Computed values

Formula	Space group	Case	Functional	Remark	Result	lab value
intermetallic NbFePt2	P4/mmm	same cell size and shape as NbZnPt2	PET-OMat-S (machine-learned potential)	without LO-TO splitting	highest optical phonon frequency at Γ 168 1/cm	-
intermetallic MgIr2ZnGa2	P-3m1	-	r2SCAN+SOC	-	mean density of states in a window of roughly ±0.2 eV centred on EF 0.352 states/eV per atom	-
In4AlPAs4	I-4m2	-	DFT-PBEsol	-	Hill shear modulus 29.70 GPa; Young's modulus (Voigt–Reuss–Hill average) 76.56 GPa; elastic stiffness c11 107.0 GPa; elastic stiffness c12 27.93 GPa; elastic stiffness c13 47.29 GPa	-
F	R-3m	-	r2SCAN+D3(BJ)	without LO-TO splitting	highest optical phonon frequency at Γ 1036 1/cm	-
CuNi4Al5	P4/mmm	-	DFT-r2SCAN	-	electron-phonon resistivity at 300 K 6.7 μΩ-cm	-
Sc3Mn2Zn	P4/mmm	-	PBEsol+SOC	-	mean density of states in a window of roughly ±0.2 eV centred on EF 1.217 states/eV per atom; highest spin moment of any atom 2.017 μ_B; max. abs. orbital moment on a single atom 0.019 μ_B	-
intermetallic MoCu2Ni	P4/mmm	same cell size and shape as MoRu2Ni	DFT-r2SCAN	-	net spin moment 0.81 μ_B/atom	-
Mn5S2Te3	R3m	-	DFT-r2SCAN	not the ground state	formation enthalpy -0.70 eV per atom	-
intermetallic CuNi2Al3	P4/mmm	-	DFT (LDA)	-	mean density of states in a window of roughly ±0.2 eV centred on EF 0.314 states/eV per atom	-
intermetallic Mg3Rh2PdIn3	P-62m	-	DFT-PBEsol	-	electron-phonon resistivity at 300 K 16.3 μΩ-cm	-
intermetallic NiRu2	P-3m1	same cell size and shape as NiCu2	DFT-PBEsol	-	theoretical band gap 0.00 eV	-
hafnium zirconium titanium selenide HfZrTiSe6	P312	-	r2SCAN+D3(BJ)	-	length of lattice vector a 6.407 Å; cell parameter along the c axis 6.137 Å; density ρ 6.023 g/cm³; mean nearest-neighbour (NN) spacing 2.598 Å; shortest Ti–neighbor distance in the first coordination shell 2.579 Å; first-shell Ti bond distance (max.) 2.579 Å	-
Pt4AgTi5	Pmmm	-	optB88-vdW	-	theoretical band gap 0.00 eV	-
Te	P3121	strained +1.5% in shear between [0001] and [1-100]	DFT-HSE06	-	theoretical band gap 0.96 eV	unstrained Te (P3121): band gap = 0.34 eV (crystalline Te)
vanadium zinc nitride V2ZnN	R-3m	-	DFT-PBEsol	-	formation enthalpy -0.76 eV per atom	-
cadmium mercury zinc selenide Cd2Hg2ZnSe5	R3m	-	DFT-r2SCAN	-	length of lattice vector a 4.280 Å; cell parameter along the c axis 52.69 Å; density ρ 6.475 g/cm³; mean nearest-neighbour (NN) spacing 2.599 Å	-